Computed values

compound, symmetry, system, method, result
Sc3SeS2, "Immm, #71", "(011) surface, Sc-terminated, with S, Sc and S beneath and, on the other side, Se-terminated, with Sc beneath", r²SCAN, mean surface energy γ 0.94 J m-2; mean direction-averaged surface stress (tensile positive) 1.2 N/m
Fe5Ni3, Cmmm, "(110) surface, ending in Fe over Ni and, on the other side, ending in FeNi over Fe", r²SCAN, mean surface energy γ 2.41 J m-2; mean direction-averaged surface stress (tensile positive) 1.1 N/m
Y3Mg3PtZn2, P-62m, "(11-20) surface, ending in 2 Mg over PtZn2 and, on the other side, ending in Mg over 2 Y", r²SCAN, mean surface energy γ 1.09 J m-2; mean direction-averaged surface stress (tensile positive) 0.8 N/m
Pd3Bi2S2, "I2_13, #199", "(110) surface, Pd-terminated, with S beneath and, on the other side, S-terminated, with Pd beneath", r²SCAN, mean surface energy γ 0.59 J m-2; mean direction-averaged surface stress (tensile positive) 0.7 N/m
Ca4IrGa3, "Pmm2, #25", "(001) surface, Ca-terminated, with Ga and Ir beneath and, on the other side, Ca-terminated, with Ga and Ga beneath", r²SCAN, mean surface energy γ 0.49 J m-2; mean direction-averaged surface stress (tensile positive) 0.3 N/m
ScAuGe, "P6_3mc, #186", "(10-12) surface, Au-terminated, with Ge and 2 Sc beneath and, on the other side, Ge-terminated, with Au and 2 Sc beneath", r²SCAN, mean surface energy γ 1.26 J m-2; mean direction-averaged surface stress (tensile positive) 1.4 N/m
eta-Ti3Cu3O, -, "(111) surface, terminated by 3 Ti, with CuO3 beneath and, on the other side, terminated by 3 Cu, with 3 Ti beneath", r²SCAN, mean surface energy γ 1.89 J m-2; mean direction-averaged surface stress (tensile positive) 1.8 N/m
In2Bi, "P6_3/mmc, #194", "(10-10) surface, terminated by 2 In, with InBi beneath and, on the other side, InBi-terminated, with InBi beneath", r2SCAN+rVV10, mean surface energy γ 0.49 J m-2; mean direction-averaged surface stress (tensile positive) 0.2 N/m
TiNbFe4, F-43m, "(100) surface, ending in half a plane of Ti over 2 Fe", r²SCAN, mean surface energy γ 2.71 J m-2; mean direction-averaged surface stress (tensile positive) 1.4 N/m
Ti6Co16Si7, "Fm-3m, #225", "(111) surface, terminated by 3 Si, with Co, 3 Co, 3 Ti, 3 Co and CoSi4 beneath and, on the other side, Co-terminated, with 3 Co, 3 Ti, 3 Co and Co beneath", r²SCAN, mean surface energy γ 2.43 J m-2; mean direction-averaged surface stress (tensile positive) 1.3 N/m
La2PdGa7, "P4mm, #99", "(001) surface, terminated by half a layer of La, with Ga beneath", r²SCAN, mean surface energy γ 1.16 J m-2; mean direction-averaged surface stress (tensile positive) 1.2 N/m
V4WMo3, Pmmm, "(011) surface, ending in VMo over VMo and VW and, on the other side, ending in VMo over VW", r²SCAN, mean surface energy γ 3.25 J m-2; mean direction-averaged surface stress (tensile positive) 2.7 N/m
Ca3Cu4Al2, C2/m, "(20-1) surface, ending in Ca over Ca and Cu and, on the other side, ending in Ca over Cu", r²SCAN, mean surface energy γ 0.84 J m-2; mean direction-averaged surface stress (tensile positive) 0.6 N/m
BaBi2Ta2O9, I4/mmm, "(001) surface, ending in 2 O over Ta and, on the other side, ending in BaO over 2 O", r²SCAN, mean surface energy γ 1.04 J m-2; energy of occupied surface states above the valence band maximum 0.92 eV; lowest empty surface level below the bottom of the conduction band 0.14 eV; mean direction-averaged surface stress (tensile positive) 3.7 N/m
half-Heusler ScRhTe, -, "(111) surface, Te-terminated, with Rh beneath and, on the other side, Sc-terminated, with Rh beneath", r²SCAN, mean surface energy γ 1.42 J m-2; mean direction-averaged surface stress (tensile positive) 0.9 N/m
Nb4FeSi, "P4/mcc, #124", "(001) surface, FeSi-terminated, with 4 Nb beneath and, on the other side, terminated by 4 Nb, with FeSi beneath", r²SCAN, mean surface energy γ 2.55 J m-2; mean direction-averaged surface stress (tensile positive) 2.2 N/m
MgV6O15, Cm, "(100) surface, ending in O over O, V and O", r²SCAN, mean surface energy γ 0.63 J m-2; mean direction-averaged surface stress (tensile positive) 1.7 N/m
CaZnGe, "P-6m2, #187", "(10-11) surface, Ca-terminated, with half a layer of Zn and 2 Ge beneath and, on the other side, Ca-terminated, with half a layer of Zn and ZnGe beneath", r²SCAN, mean surface energy γ 1.26 J m-2; mean direction-averaged surface stress (tensile positive) -0.2 N/m
Ti5TaC5, "C2/m, #12", "(20-1) surface, Ti3C2-terminated, with Ti beneath and, on the other side, Ti-terminated, with TaC3 beneath", r²SCAN, mean surface energy γ 2.05 J m-2; mean direction-averaged surface stress (tensile positive) 3.6 N/m
Hg3SeS2, "Cc, #9", "(001) surface, SeS2-terminated, with 3 Hg beneath and, on the other side, terminated by 3 Hg, with SeS2 beneath", r2SCAN+rVV10, mean surface energy γ 0.60 J m-2; mean direction-averaged surface stress (tensile positive) 0.7 N/m
Sc3Ni2Si4, "Pnma, #62", "(001) surface, terminated by Si (out of NiSi), with Sc, Ni, Sc, Sc, Si, Si, Si, Si, Sc, Sc, Ni, Sc, Si, NiSi, NiSi, Si, Sc, Ni, Sc, Sc, Si, Si, Si, Si, Sc, Sc, Ni, Sc, Si, NiSi and Ni (out of NiSi) beneath and, on the other side, Si-terminated, with Ni (out of NiSi) and NiSi beneath", r²SCAN, mean surface energy γ 1.88 J m-2; mean direction-averaged surface stress (tensile positive) -0.4 N/m
half-Heusler YNiSb, -, "(111) surface, Sb-terminated, with Ni beneath and, on the other side, Y-terminated, with Ni beneath", r²SCAN, mean surface energy γ 1.64 J m-2; mean direction-averaged surface stress (tensile positive) 1.3 N/m
YCu4Al8, "I4/mmm, #139", "(100) surface, terminated by half a layer of Al, with Al and 4 Cu beneath and, on the other side, terminated by half a layer of Al, with YAl4 beneath", r²SCAN, mean surface energy γ 1.18 J m-2; mean direction-averaged surface stress (tensile positive) 2.4 N/m
Fe7Zn, "I4/mmm, #139", "(001) surface, terminated by 2 Fe, with 2 Fe and 2 Fe beneath and, on the other side, FeZn-terminated, with 2 Fe beneath", r²SCAN, mean surface energy γ 2.01 J m-2; mean direction-averaged surface stress (tensile positive) 2.1 N/m